DFT results

With PBEsol, we obtain for WMoN2 (P-6m2) a mean density of states in a window of roughly ±0.2 eV centred on EF of 0.444 states/eV per atom. With PBEsol, we obtain for GaCN2 (P63/mmc, #194) (remark: doubtful) a mean density of states in a window of roughly ±0.2 eV centred on EF of 0.154 states/eV per atom. With PBE, we obtain for AgCuIn4 (I422) a mean density of states in a window of roughly ±0.2 eV centred on EF of 0.415 states/eV per atom. With r2SCAN+rVV10, we obtain for In2SbI (P-6m2, #187) a mean density of states in a window of roughly ±0.2 eV centred on EF of 0.364 states/eV per atom. Calculations on VMoGeSi3 (Amm2) (at 3 GPa) with PBEsol yield a mean density of states in a window of roughly ±0.2 eV centred on EF of 0.362 states/eV per atom. Calculations on ZrTiN2 (P-6m2) with PBE yield a mean density of states in a window of roughly ±0.2 eV centred on EF of 0.616 states/eV per atom, an average band velocity magnitude at EF of 2.717 10⁵ m/s, a spin polarization P close to the Fermi level of 24.24 % and a maximum local spin moment of 0.303 μ_B. With PBE, we obtain for nickel monoaluminide (P-6m2, #187) a mean density of states in a window of roughly ±0.2 eV centred on EF of 0.387 states/eV per atom and an average band velocity magnitude at EF of 6.199 10⁵ m/s. Calculations on SbNiS3 (C2/m, #12) (at 4.5 GPa) with LDA yield a mean density of states in a window of roughly ±0.2 eV centred on EF of 0.434 states/eV per atom. With WC, we obtain for NiV2 (Fm-3m, #225) a mean density of states in a window of roughly ±0.2 eV centred on EF of 1.815 states/eV per atom and an average band velocity magnitude at EF of 2.440 10⁵ m/s. With PBE, we obtain for TiCu (P-6m2, #187) a mean density of states in a window of roughly ±0.2 eV centred on EF of 1.191 states/eV per atom and an average band velocity magnitude at EF of 2.733 10⁵ m/s. Calculations on B2 titanium nickelide with PBE yield a mean density of states in a window of roughly ±0.2 eV centred on EF of 1.414 states/eV per atom and an average band velocity magnitude at EF of 3.348 10⁵ m/s. Calculations on Cs2AuMnCl6 (P-3m1) (at 4 GPa) with PBEsol yield a mean density of states in a window of roughly ±0.2 eV centred on EF of 0.404 states/eV per atom, a spin polarization P close to the Fermi level of 62.30 % and a maximum local spin moment of 4.134 μ_B.